Simulation summary

transition-state theory on HSE06-D3(BJ)//r2SCAN+rVV10 predicts that the reaction O-H* + HfCl4 → O-HfCl3* + HCl (first ligand exchange) on hydroxylated monoclinic HfO2(-111) surface with terminal and bridging OH densities of 2.3 and 2.3 nm⁻², respectively (surface cell area 1.31 nm²) (remark: r2SCAN+rVV10 missed its lab check on barriers; other bonds change too) has a log10 of the surface reaction rate constant in s⁻¹, starting from the adsorbed state, at 100 °C of -0.9, a log10 of the surface reaction rate constant in s⁻¹, starting from the adsorbed state, at 200 °C of 2.0, a log10 of the surface reaction rate constant in s⁻¹, starting from the adsorbed state, at 300 °C of 3.9 and a log10 of the surface reaction rate constant in s⁻¹, starting from the adsorbed state, at 400 °C of 5.2. transition-state theory on rev-vdW-DF2//r2SCAN+rVV10 gives the reaction O-Co(C5H5)* + MeOH → O-Co(OMe)* + CpH (co-reactant's ligand exchange; following O-H* + CoCp2 → O-Co(C5H5)* + CpH; the grafted Co is bonded to one O and one OH of the surface) on α-cristobalite SiO2(101) with 4.9 single silanols per nm² (1.63 nm² cell) (remark: r2SCAN+rVV10 missed its lab check on barriers; a spin crossing wasn't calculated; its electronic state is in doubt; the products lie above the transition state; the reference surface isn't in its lowest form; the reference surface relaxed to a lower form) a log10 of the surface reaction rate constant in s⁻¹, starting from the adsorbed state, at 100 °C of -6.8, a log10 of the surface reaction rate constant in s⁻¹, starting from the adsorbed state, at 200 °C of -2.7, a log10 of the surface reaction rate constant in s⁻¹, starting from the adsorbed state, at 300 °C of 0.0 and a log10 of the surface reaction rate constant in s⁻¹, starting from the adsorbed state, at 400 °C of 2.0. HSE06//r2SCAN+rVV10 gives 6.0 nm⁻² HCl adsorbed on β-Si3N4(10-10) with 4.5 nm⁻² NH2 and 4.5 nm⁻² NH (surface unit cell of 1.32 nm²) a vacuum level offset between the modified and unmodified surfaces (modified minus unmodified), referenced to the bulk-like region of the slab of 1.18 eV. harmonic transition-state theory on rev-vdW-DF2 gives the reaction SiH3CH3* → CH3* + SiH3* on Si-terminated C54-TiSi2(111) precovered with 8.8 Si per nm² (1.36 nm² surface supercell) (remark: this method missed its lab check on clean surfaces' barriers) a log10(k_f/s⁻¹) at 200 °C of -5.4, a log10(k_f/s⁻¹) at 300 °C of -2.5, a log10(k_f/s⁻¹) at 400 °C of -0.4, a log10(k_rev/s⁻¹) at 300 °C, per site at unit coverages of -7.1 and a log10 of the reaction probability per gas-surface collision at 300 °C of -14.8.